atomic F on the Si-terminated TaSi2(10-12) surface, the most weakly bound atom of an adsorbed layer of 9.8 F atoms/nm² (10 per cell), with the others left on the surface, most stable site; rev-vdW-DF2 (remark: the layer reconstructs the surface, and other reconstructions may be lower; metastable, as a structure with a displaced host atom lies lower); F height above the topmost atoms of the clean surface 0.66 angstrom; F–Si nearest-neighbour distance 1.75 angstrom; r(F···F) to the closest other F in the layer 2.48 angstrom; AIM atomic charge q_F -0.85 e
hydroxyl-covered wurtzite-type ZnO(0001) bearing 5.6 bridge-bonded OH groups per square nanometer, Cl atom (bonded to Cl) of intact adsorbed Cl2, coverage 0.92 per nm²; r2SCAN on r2SCAN+rVV10 geometries (remark: the slab has an unscreened polarization field; partly dissociated, with a bond stretched by over 18%; at best metastable, as a reacted form is lower; a bond of the surface opens); ground-state q_Bader(Cl) -0.46 e
low-cristobalite SiO2 (101) facet terminated by single silanols at 4.9/nm², N atom (in C4H13N2O3Si; bonded to 2 C and Si; accepting an H bond from O) of the adsorbed product of the step O-SiH(NMe2)2* + O3 → O-Si(NMe2)2(OOOH)* (earlier: SiH(NMe2)3 binds at O-H and loses NMe2 as HNMe2), coverage 0.61 per nm²; HSE06 ΔSCF on r2SCAN+rVV10 geometries (remark: not checked against measurements; the product may have lower forms); N 1s core-level shift relative to N bonded to 2 C and Si in gas-phase SiH(NMe2)3 0.88 eV
baddeleyite-type HfO2, hafnium monovacancy adjacent to tungsten on the hafnium site, charge -1, spin 1/2, about C1 symmetry, nucleus: Hf with 7 O at 2.05 to 2.26 Å, 3.63 Å from the atom with the most spin; PBEsol on HSE06 geometries (remark: this charge is never the stable one; the isotropic part lacks core polarization); ¹⁷⁷Hf isotropic hyperfine parameter a_iso -2.26 MHz; dipolar ¹⁷⁷Hf hyperfine coupling constant T (A∥ = a_iso + 2T) 0.05 MHz
RuTi in Pm-3m, tantalum diffusion by exchange with a vacancy, on Ti's site, paired with a vacancy of Ti; RPBE on r2SCAN geometries (remark: not checked against measurements; activation energies built on it missed their lab check); barrier to long-range 3D migration 3.19 eV; E_saddle,max (solute hops) − E_min (solute–vacancy pair) 3.19 eV
cleavage of the Ta–O bond by aqueous F⁻ in the TaO(OH)2-OTaO(OH)2 cluster model of Ta2O5, 4 further explicit waters, etchant at 1 mol/L, a path on which the metal first binds the new group; LC-ωPBE-D3(BJ)/SMD//B3LYP-D4 (remark: this method missed its lab check; includes the metal's uptake of water; the metal may hold too few waters; forms with a further bridge, which can be much lower, were left out); ΔG of the reactant complex vs. separated reactants (25 °C) -90.8 kJ mol⁻¹; relative Gibbs energy of TS1 (Ta-F formation, 25 °C, separated reactants taken as zero) -61.9 kJ mol⁻¹; ΔG of the first intermediate (bond unbroken, new non-aqua ligand on the metal) vs. separated reactants at 25 °C -125.2 kJ mol⁻¹; Gibbs free energy of TS2 (2 H transfers) relative to the separated reactants at 25 °C -76.3 kJ mol⁻¹; G_rel of intermediate 2 after coordination of a new non-water ligand to the metal and before bond cleavage (25 °C, reference: separated reactants) -113.7 kJ mol⁻¹; Gibbs free energy of TS3 (Ta-O bond cleavage) relative to the separated reactants at 25 °C -66.3 kJ mol⁻¹
Ge, substitutional carbon dopant adjacent to a substitutional bismuth dopant, at the measured lattice, charge 0, spin 1/2, about C3v symmetry, nucleus: Ge with 4 Ge at 2.43 to 2.45 Å, 6.61 Å from the atom with the most spin, mean of 3 alike; r2SCAN on HSE06 geometries; Voronoi spin population of the atom 0.015 electrons
bare tetragonal SrTiO3(001), TiO2-ended, ordered monolayer of the carboxylic acid C7H6O2 (R-COOH → RCOO* + H*, R = phenyl, H* on a surface anion), 3.3 molecules per nm², 1 per cell; optB88-vdW on rev-vdW-DF2 geometries (remark: this kind of calculation missed its lab check; such changes were mostly too negative); coating-induced vacuum level shift without band bending -1.16 eV
bilayer of BiTeCl (Te-Bi-Cl from the bottom) in AbC BaC stacking, sites lettered from the bottom, anions in capitals; optB86b-vdW (remark: not checked against measurements); Ev vs. top-surface vacuum level -6.994 eV; conduction band minimum relative to the top vacuum level -5.985 eV
the first intermediate in the aqueous cleavage of the Si-O bond of SiF3-OSiH3 (a cluster model of SiO2) by OH⁻, 6 further explicit waters, etchant at 1 mol/L, associative path; at this point: adduct; B3LYP-D4/C-PCM; interatomic distance r(Si-O) for the bond to the departing group 1.675 angstrom
GaAs (space group F-43m) doped with 6.9×10²⁰ cm⁻³ Hg occupying 3.12% of the Ga sublattice, periodic array of neutral dopants, at the undoped r2SCAN lattice, no spin-orbit coupling; HSE06 on r2SCAN geometries (remark: not checked against measurements); energy of the L valley above the CBM (undoped) 0.411 eV; Δ(EL − Ec) of the L conduction valley on doping 0.016 eV
gaseous Mo((CH3)3CNH)I3; ωB97M-V//ωB97X-D3(BJ) (remark: the singlet is spin-contaminated, so the true gap may be twice this); singlet–triplet gap (ES − ET) 32.8 kJ mol⁻¹
O_i point defect near the interface of a-HfO2 on a-SiO2, 5.3 Å into the amorphous HfO2 from interface 1, bonded to 2 O at charge +2, bonded to 3 Hf at charge -2; DFT (r2SCAN) (remark: one site in one model; a metastable level in HSE06; the defect moves or rebonds away from this site; not converged with the cell's size; the same calculation in HSE06 missed its lab check); trap energy ET − EV for the 0/-1 transition, with respect to the a-HfO2 valence band 1.37 eV
reaction Rh(EtCp)(chd)* → Rh(cyclo[CH2CHCHCHCHCH])(EtCp)* + H* on Rh(111) precovered with 10.2 H per nm², 1.57 nm² cell, chd: 1,3-cyclohexadiene; harmonic transition-state theory on r2SCAN+rVV10//rev-vdW-DF2 (remark: the same calculation in rev-vdW-DF2 missed its lab check on clean surfaces' barriers; any barrier to entering the layer is left out; the slab's lower magnetic state isn't used; may be too fast, as any rise to the separated fragments isn't counted); log10 of the reactive uptake coefficient at 300 °C, excluding site blocking by the layer 0.0
fluorinated (110) surface of rutile SnO2 with 4.7 terminal and 4.7 bridging F atoms per nm², Cl atom (in Cl2MoO2; bonded to Mo; one of 2 alike) of reacted MoO2Cl2 (turned into Cl2FMoO2 (with F from the slab, on F and Sn)), coverage 0.78 per nm²; PBEsol ΔSCF on r2SCAN+rVV10 geometries (remark: its lab check passed, but had no case like this; other products may be lower); EB(Cl 2p3/2) (adsorbate-free surface E_vac = 0, calibrated to one experimental line) 204.71 eV
sp²-bonded amorphous BN, reaction B-N + H2S → B-SH + H-N of one molecule with one B-N bond, at one 1.51 Å bond picked as typical, with the attacked B bonded to 3 N, and the leaving N to 3 B at angles of 102° and 125° to the bond, at the transition state; r2SCAN+rVV10 (remark: the glass is a bond-switching model; the highest of 3 saddles; a higher saddle may lie on the way); B–N distance (attacked atom to leaving atom) 2.03 angstrom; interatomic distance from the attacked B center to the S of the reacting molecule 1.99 angstrom; d(S_molecule–H_transferred) 2.90 angstrom; d(N_leaving–H_transferred) 1.04 angstrom
F_O defect in a-In-Ga-O (In/Ga = 2/1), at an O site originally bonded to In at 2.12 Å, In at 2.15 Å, In at 2.24 Å, In at 2.26 Å; DD-PBE0 (remark: a learned potential made the glass; not checked against measurements; one site in one model; it settled at another place or with other bonds; includes a lasting rearrangement of the glass); Fermi level, counted upwards from the conduction band minimum, at which the ion takes two electrons and parts into a neutral O vacancy and a distant ion (charge +1) 0.85 eV
bixbyite In2O3 in Ia-3, cobalt on the indium site, on the In site with 6 O neighbours at a mean 2.18 Å, net spin 4 μB at charge 0 and 3 μB at charge -1; DD-r2SCAN; (1−/0) CTL above the VBM 2.46 eV; (1−/0) CTL below the CBM 1.06 eV
In-Zn-O in the amorphous phase (In:Zn at. ratio 1:1), Zn atom (bonded to 3 O; to 4 O without the defect; 1.70 Å from the defect) at an O vacancy holding one H (charge -1; as H on metal; the missing O was bonded to 1 In and 2 Zn; nearest metals Zn at 1.7 Å, In at 1.9 Å, Zn at 2.0 Å, Zn at 3.1 Å and Zn at 3.4 Å); DFT (r2SCAN) (remark: such values missed their lab check; a learned potential made the glass; it may ionize in a larger cell; metals trap two of the electrons, and in HSE06 such forms are almost never as stable as charge +1); QCC C_Q for Zn-67 19.7 MHz; quadrupolar asymmetry 0.65
solid Mo(C13H28N3)(NtBu)2Cl (C13H28N3 has SMILES CC(C)N=C([N-]C(C)C)N(C(C)C)C(C)C), molecular crystal, space group P-1, 2 formula units per primitive cell, hypothetical packing copied from the W analogue; rev-vdW-DF2; mass per unit volume 1.240 g/cc
ZrC in Fm-3m, titanium diffusion by exchange with a vacancy, on Zr's site, paired with a vacancy of Zr; RPBE on r2SCAN geometries (remark: the same calculation in r2SCAN missed its lab check; a lower path may be missing); extrinsic diffusion activation energy (fixed vacancy concentration) 4.46 eV
the reaction Co(CO)4* → Co(CO)3* + CO* on Co/Si-terminated CoSi(100) precovered with 13.7 Si per nm², 1.17 nm² cell; rev-vdW-DF2 (remark: the saddle has no imaginary mode on a rigid slab; the surface itself rearranges); d(Co–C) at the transition state for the bond being cleaved 2.99 angstrom; net Bader charge of the adsorbate at the transition state -2.51 e; ΔE_ZPE‡ for the forward reaction -0.02 eV
rearranged form of bare C54-TiSi2(001), after adsorbing 3.8 O per nm², reaction 1/2 O2(g) → O(surface), 1.57 nm² cell; r2SCAN+rVV10 (remark: not checked against measurements; a rebuilt layer, which a real surface needn't reach); integral reaction energy at this coverage, averaged from zero coverage -4.25 eV; mean energy of reaction for raising the coverage from 0.6 per nm² to this value -4.18 eV
bare β-Si3N4(0001), C atom (bonded to H and 2 C, and to Si of the surface) of intact adsorbed Ru(EtCp)2, coverage 0.67 per nm²; r2SCAN+rVV10 (remark: the surface is metastable, as it has a lower form; partly dissociated, with a bond stretched by over 18%); carbon–hydrogen bond length 1.10 angstrom; minimum bond distance r_min(C–C) 1.48 angstrom; largest bonded C–C distance 1.56 angstrom; C–Si(surf) bond length 1.90 angstrom; height above the topmost non-hydrogen atom of the adsorbate-free surface 1.2 angstrom
gaseous Zn(NMe2), name: (dimethylamido)zinc; binary-encounter-Bethe (BEB) theory on G0W0 levels//ωB97X-D3(BJ) (remark: not checked against measurements); total electron-impact ionization cross section at 8 eV 0.0470 Å²; total electron-impact ionization cross section at 10 eV 0.679 Å²; total electron-impact ionization cross section at 12 eV 1.32 Å²; total electron-impact ionization cross section at 15 eV 2.52 Å²; total electron-impact ionization cross section at 20 eV 4.93 Å²; total electron-impact ionization cross section at 30 eV 8.40 Å²
AlN, tungsten on the aluminum site, net spin 1 μB at charge +2 and 2 μB at charge +1; r2SCAN + one-dimensional multiphonon theory with HSE06 coupling (remark: from an extrapolated curve; other routes probably dominate; such values missed their lab check badly, and real capture can be far faster); direct NMP hole capture cross section, 300 K, charge state +1 3.8e-24 cm²
solid Mn(C2H12B2N)2 (C2H12B2N has SMILES [BH3-][N+]([BH3-])(C)C), molecular crystal, space group I-42d, 4 formula units per primitive cell; PBE0-D4//rev-vdW-DF2 (remark: the same calculation in rev-vdW-DF2 missed its lab check on differences between like compounds; melting and decomposition are ignored; this method overstates metal-organics' vapor pressures, on average over tenfold); log10 of the vapor pressure in Pa at 25 °C 0.7; log10 of the vapor pressure in Pa at 50 °C 1.9; log10 of the vapor pressure in Pa at 100 °C 3.7; log10 of the vapor pressure in Pa at 150 °C 5.0; sublimation point at 1 Torr 330 K
beta-Ga2O3, interstitial lithium atom adjacent to lithium on the gallium site, charge 0, spin 1/2, on the Ga site with 4 O at a mean 1.84 Å, about C1 symmetry, nucleus: O with 2 Ga at 1.88 to 2.00 Å and 1 Li at 1.90 Å, with the most spin; hybrid DFT (HSE06) (remark: a lower, rearranged state exists); smallest-magnitude principal value of the ¹⁷O hyperfine tensor 55.5 MHz; principal component of A(¹⁷O) with the second-largest magnitude 58.2 MHz; oxygen-17 hyperfine interaction tensor eigenvalue farthest from zero -314 MHz; core-polarization contribution to the ¹⁷O isotropic hyperfine coupling constant 105 MHz
transition state in the aqueous cleavage of the Si-N bond of Si(NH2)2(OH)-NH2 (a cluster model of silicon nitride) by water (helped by NH3), 3 further explicit waters, etchant at 1 mol/L, direct path with no adduct; at this point: Si-O forms, Si-N breaks and H transfer; ωB97M-V/SMD//B3LYP-D4; Wiberg bond order between the central Si and the leaving N 0.46; IAO charge on the central Si atom 1.74 e; leaving-nitrogen IAO charge -0.77 e; Wiberg bond order (WBO) of the forming silicon–oxygen bond 0.19
wz-CdS (P6_3mc) with Al substituting on 6.25% of the Cd sites, 1.2×10²¹ cm⁻³, periodic array of neutral dopants, at the undoped r2SCAN+rVV10 lattice, no spin-orbit coupling; TASK on r2SCAN geometries (remark: the same calculation in HSE06 missed its lab check); optical effective mass for E ∥ c (pure host, rigid bands, equal electron count) 0.495 m_e; optical effective mass normal to c of the undoped host at the same electron density in the rigid-band approximation 0.549 m_e
H/Si(001)-(2×1), H-covered everywhere but the reaction site, reaction Sb(CH3)3(g) → Sb(CH3)2* + CH3* (dissociative adsorption) at neighbouring atoms of two dimers in one row (bare Si and bare Si), 2.36 nm² cell; r2SCAN+rVV10; new Sb-Si bond length in the product 2.60 angstrom; new C-Si bond length in the product 1.89 angstrom
amorphous multicomponent oxide with In, Ga and Zn cations in a mole ratio of 10:1:1, O atom (bonded to 2 In, 1 Ga and 1 Zn; to 3 In and 1 Ga without the defect; 2.74 Å from the defect) at interstitial H (charge -1; as H on metal; nearest metals In at 1.9 Å, In at 2.1 Å, Ga at 2.3 Å, Ga at 2.6 Å and In at 2.8 Å); HSE06 on r2SCAN geometries (remark: such values missed their lab check; a learned potential made the glass; usually not the lowest form at this charge; the sign means little, as η is near 1); oxygen-17 quadrupolar coupling C_Q 2.07 MHz